Calculated properties

| formula | space group | theory | conduction-band effective mass [m_0] |
|---|---|---|---|
| MgSbTe$_2$Br | C2/m, No. 12 | DFT-PBEsol | 0.21 |